DFT results

crystal; system; functional; remark; result
S_Al at the Al3Sc(111)//Ti(0001) CSL interface; 1 solute per 0.87 nm², 1:4 surface unit cell match, twist angle 0°, Ti strain -1.6% and -1.6%; RPBE; "the same calculation in r2SCAN missed its lab check; an idealized interface, with no sites tried inside the Ti; the conductor would break within itself first"; ΔW_sep per solute atom (Rice-Wang), solute on the Al3Sc fracture surface, negative for embrittlement -0.48 eV
Si(100)-2×1 saturated with coadsorbed OH and H (one pair per dimer, all OH on one side of the row); reaction O-H* + SiH3(NiPr2) → O-SiH3* + HNiPr2 (first ligand exchange), cell area 1.18 nm²; RPBE//r2SCAN+rVV10; not checked against measurements; "adsorption energy E_ads of the reactant (negative = exothermic) 0.39 eV; ΔE from infinitely separated reactants to infinitely separated products -0.56 eV; energy of reaction with all products still adsorbed, relative to the isolated reactants -0.15 eV; energy of desorption of the volatile reaction product -0.41 eV"
bare β-Si3N4(0001); "reaction Hf(NMe2)3* → Hf(NMe2)2* + NMe2* (further dissociation; following Hf(NMe2)4 → Hf(NMe2)3* + NMe2*; the grafted Hf is bonded to one N of the surface), 1.50 nm² cell"; RPBE//r2SCAN+rVV10; "not checked against measurements; a lower path may exist; other bonds change too"; "forward barrier from the beginning of the reaction path 2.70 eV; backward reaction barrier 2.13 eV; energetic span of the reaction path (largest rise from any state to a later one) 2.81 eV"
SiH2CH3* on Si-terminated TiSi(210) (cell axes b < c < a); -; optB88-vdW//rev-vdW-DF2; the same calculation in rev-vdW-DF2 missed its lab check; reaction energy to form it from the gases CH4, SiH4 and H2 -0.73 eV